First-principles data

- M-phase (P21/c) HfO2 (001) film with 6 layers of metal ions and vacuum on both sides, 2×1 cell with bare faces: 2 Dy substituted for Hf, 1 V_O, 53 Å² cell, dopant layer = 2nd cation layer from the surface: r2SCAN on r2SCAN+rVV10 geometries (remark: not checked against measurements; includes a lasting rearrangement of the host) solution energy (taking up bixbyite Dy2O3 and giving off monoclinic HfO2) 0.505 eV per Dy, change on doping in the vacuum-level step (face near the dopants minus far face) 0.62 eV
- unsupported (100) nanosheet comprising 6 cationic layers of orthorhombic Pca21-Hf0.5Zr0.5O2, polar along c, Hf and Zr alternating plane by plane, 1×2 supercell, clean, 2 Dy replacing Hf and 1 missing O per 51 Å² cell, dopants placed in the subsurface cation layer of the face that had the lower vacuum level prior to doping: one-shot HSE06 on r2SCAN+rVV10 orbitals and geometries (remark: not checked against measurements; the doped film is only metastable) solution energy (taking up bixbyite Dy2O3 and giving off monoclinic HfO2) 0.521 eV per Dy